MgMo2O2(PO4)2 in #1 by r2SCAN+U → net magnetic moment μ 0.00 μB/atom
GaAlSb2 in #160 by HSEsol → net magnetic moment μ 0.00 μB/atom
wurtzite-derived Mg2SbN3 in #36 by HSEsol → net magnetic moment μ 0.00 μB/atom
Ba3Ce2O7 in #139 by DFT-r2SCAN → net magnetic moment μ 0.00 μB/atom